First-principles data

When Nb3Ta2Mo4 (P-3m1) is calculated with rev-vdW-DF2, the volume is 16.7 Å³/atom.